Cr1 I2 (space group C2/m) by r2SCAN+U+rVV10 => electrons per atom (filled shells, Cr 3d) 4.7, band centre from the valence band top (filled shells, Cr 3d) -1.86 eV, electrons per atom (filled shells, I 5p) 5.4, band centre from the valence band top (filled shells, I 5p) -2.71 eV
Sc4MnRu5 (space group P4/mmm) by r2SCAN => electrons per atom (filled shells, Sc 3d) 1.8, band centre from the Fermi level (filled shells, Sc 3d) -1.90 eV, electrons per atom (filled shells, Mn 3d) 5.5, band centre from the Fermi level (filled shells, Mn 3d) -2.87 eV, electrons per atom (filled shells, Ru 4d) 7.5, band centre from the Fermi level (filled shells, Ru 4d) -1.90 eV